First-principles data

[HSE] Ir2 Sc4 Si1, (0001)-cut slab, about 15 Å thick (on the ordered crystal's own axes), with Hf for the outermost Sc: electronic density of states near the Fermi level (within about 0.2 eV) = 0.592 states/eV per atom
[GGA-PBEsol] IrRh2Ni5 in I4/mmm: lattice parameter a = 5.156 Å, length of lattice vector c = 7.086 Å
[r²SCAN] ordered Mg2RuAl0.5In0.5 in C2/m: volumetric mass density = 4.984 g/cc, average nearest-neighbor distance ⟨d_NN⟩ = 2.656 Å, lattice parameter a = 18.68 Å, cell parameter along the b axis = 4.434 Å, length of lattice vector c = 7.813 Å, interaxial angle β in the conventional cell = 114.7 deg
[GGA-PBEsol] Al1 In2 N2 P1 in Pm, As_P defect (next to 4 In), 1 in 4: substitution energy = 0.50 eV
[HSE] Ba1 O3 Zr1(10-10) in R-3c, 6.8 Å film: CBM depth below vacuum = 1.23 eV
[r2SCAN+SOC] Si6 Ta5 Ti5 in Amm2, neutral Ti_Ta defect (next to 5 Si, 4 Ta and 6 Ti), 32-atom cell, from the pure elements: E_f = -0.27 eV
[mBEEF] Ge2 Hf2 Ru1 in P4/mbm, neutral V_Hf defect, 30-atom cell: electronic density of states near the Fermi level (within about 0.4 eV) = 0.468 states/eV per atom
[r2SCAN+D3(BJ)-ATM] Ba8 Ir1 O2 in P-1, neutral O_i defect, 33-atom cell (remark: doubtful: the average over energy may be far from the value at the Fermi level itself, and can even change the other way): electronic density of states near the Fermi level (within about 0.4 eV) = 0.790 states/eV per atom
[r²SCAN] Mn2Al3Si2 in Cm, neutral Si interstitial, 35-atom cell (remark: doubtful: a label or description may not fit the structure that was computed): largest host-atom relaxation distance = 2.671 Å
[WC] Hf3CP in Cmcm: electronic density of states near the Fermi level (within about 0.4 eV) = 0.378 states/eV per atom
[HSE] Hf1 Sb1 Ti2(001) in Cmcm, 7.8 Å film: electronic density of states near the Fermi level (within about 0.2 eV) = 0.802 states/eV per atom
[MACE-MPA-0 (machine-learned potential)] Ni5 Pd1 Se4 Te4 in Imm2: volume per atom = 20.4 Å³/atom
[optB88-vdW] 2H-NbSe2, Zr_Nb defect, 1 in 8 (remark: doubtful: the cells may differ in a second way, such as a distortion that only some of them made, so their differences needn't come from the stated change): electronic density of states near the Fermi level (within about 0.4 eV) = 0.666 states/eV per atom
[GAM] B3 V1 in C2/m, Ga_B defect (4-fold site), 1 in 18: electronic density of states near the Fermi level (within about 0.4 eV) = 0.219 states/eV per atom
[r²SCAN] Cr4NiGaS8 in I-4m2: lattice parameter a = 7.011 Å, length of lattice vector c = 9.915 Å
[PET-OMat-S (machine-learned potential)] ordered ScIn0.5Ga2Al0.5As4 in Pm: v_t (polycrystal) = 2.141 km s⁻¹, Debye characteristic temperature from elastic data = 241.9 K
[GGA-PBEsol] CdHg4Se3Te2 in Imm2, (100) surface, 6.7 Å film: CBM depth below vacuum = 4.51 eV
[EAM (force field)] Mo2 Ta5(0001) in R-3m, 19.5 Å film: E_surf = 2.77 J/m^2
[GGA-PBEsol] Fe3 Li1 O12 Sr4 in Im-3m (remark: doubtful): spin polarization near E_F = 13.28 %
[r2SCAN+D3(BJ)] CuC3NH4I in P-1, sheet, 2 layers: ionization energy = 4.52 eV
[r²SCAN] Fe1 K2 Na1 O3 in Cmme, S_O defect (next to 1 Fe), 1 in 12: M_tot per cell = 0.000 Bohr magnetons, maximum local spin moment = 3.690 Bohr magnetons
[MS-B86bl] Ca2Pd3Bi in R-3m, Sr substituting for Ca, 12.5% Sr: electronic density of states near the Fermi level (within about 0.4 eV) = 0.452 states/eV per atom
[PET-MAD-S 1.6 (machine-learned potential)] Pt2 Ta1 in Immm: bulk modulus B_0 = 219 GPa
[r2SCAN+rVV10] Au4 Mn2 Pd3 in C2/m (remark: not the ground state): ΔE_f = -0.33 eV/atom